First-principles data

The band of the antisymmetric N-H stretch of weakly hydrogen-bonded NH2 bonded to Si (one mode per cell) at the reacting site before the step N-H* + SiMe3(NMe2) → N-SiMe3* + HNMe2 on α-cristobalite SiO₂(101) with a surface NH₂ density of 4.9 nm⁻² (simulation cell of 1.6 nm²) was studied in r2SCAN+rVV10 (remark: such values missed their lab check in r2SCAN+rVV10; one of several forms of this termination; rough for a hydrogen-bonded group), where its anharmonic wavenumber estimated from a Morse potential equals 3452 cm-1.